Calculated properties

| Compound | Space group | Method | abs(∂E_g/∂ln V) (HSE06) [eV] |
|---|---|---|---|
| cubic Rb2LiGaBr6 | No. 225 | derived from HSE06 under pressure (with r²SCAN+rVV10's cells and pressures) | 0.43 |
| rhombohedral K3Na2Se4I | No. 166 | derived from HSE06 under pressure (with r²SCAN+rVV10's cells and pressures) | 0.06 |
| Rb2NaRhF6 | Fm-3m | derived from HSE06 under pressure (with r²SCAN+rVV10's cells and pressures) | 1.43 |
| monoclinic ordered K2Mg0.5Zn0.5Sn | No. 12 | derived from HSE06 under pressure (with r²SCAN's cells and pressures) | 0.12 |